Calculated properties

A sheet of In3AlGa2Se3Te3 was studied in revPBE+D3 (remark: doubtful: it includes the strain energy of another functional's geometry), where its mixing energy relative to isostructural InGaSeTe and InAlSeTe sheets equals -3.654 meV per atom.